Calculated properties

At the PBEsol level, hcp Ru (P63/mmc) (at 8 GPa) shows a lowest q = 0 optical phonon frequency ν_opt (minus sign if imaginary) of 202.6 cm^-1.

At the rev-vdW-DF2 level, ZrI4 (P-43m) shows a volume per atom of 46.4 Å3/atom.

At the LDA level, InScN2 (R-3m) (-3.6% biaxial strain in the (0001) plane, other dimensions held) shows a theoretical energy gap of 1.57 eV.

At the PBEsol level, TaMnC2 (Amm2) shows a formation enthalpy of 0.43 eV/atom.